Computed values

According to r2SCAN+D3(BJ)-ATM, a neutral O interstitial in GaTaO4 (Pnc2) (24-atom cell, from the pure elements) has a defect formation energy of 1.8 eV. At the LDA level, Sc3FeRu2Si3 (Amm2) shows a volume of 14 Å³/atom. According to GGA-PBEsol, the (11-20) facet of trigonal CrTi2MoN4 (P3m1) (4.2 Å thin film) has a work function of 3.7 eV. At the r²SCAN level, a Mg-for-K substitution (Mg(K)) in rhombohedral KCdN3O6 (R3) (substitution level 1/4) shows a net spin moment of the cell of 1 μB and a largest spin moment on one atom of 0.127 μB.